Simulation summary

Cl-loss channel forming ZrF⁻ in DEA to gaseous ZrFCl | PBE0-D3(BJ)//ωB97X-D3(BJ) (remark: not checked against measurements) | thermochemical threshold energy at 0 K 4.39 eV
free-standing HfO2 slab (parent phase: monoclinic P21/c, orientation: (111), cation layers: 2), clean slab with optimized in-plane lattice vectors, areas as cleaved | r2SCAN+rVV10 (remark: not checked against measurements; the film left that phase as it relaxed, and what it became depends on the search) | mean bond length in cation layer 1 (counted from the surface, mean of both faces) 2.140 Å
InGaZnO4 in the amorphous state, O atom (bonded to 1 In and 2 Zn; 2.81 Å from the defect) at an O vacancy holding one H (charge +1; as H on metal; the missing O was bonded to 3 In and 1 Ga; nearest metals In at 2.2 Å, Ga at 2.3 Å, In at 2.3 Å, In at 2.7 Å and Ga at 3.6 Å) | r²SCAN (remark: not checked against measurements; a learned potential made the glass; without the cell's charged background, about 0.2 eV higher per unit of positive charge; with the core hole its sign may differ) | initial-state O 1s binding-energy shift (relative to its element's mean in the defect-free film) -0.68 eV | initial-state O 1s binding-energy shift (relative to the same atom without the defect) 0.04 eV
β-Si3N4(0001) with surface densities of 6.0 NH2/nm² and 6.0 NH/nm², etch step (*N)SiF3 + PF5(g) → *N(PF4) + SiF4(g) (PF5 breaking the last Si-N back bond; once the site has reacted with 2 HF; the site also has a dative bond), lateral cell area of 1.50 nm² | HSE06-D3(BJ)//r2SCAN+rVV10 (remark: r2SCAN+rVV10 missed its lab check on barriers; a higher saddle may lie on the way; other bonds change too; the reference surface relaxed to a lower form) | activation barrier (from the adsorbed state) 1.71 eV | transition-state energy (relative to the separated reactants) 1.44 eV | overall barrier (largest rise from any state to a later one, desorption included) 1.71 eV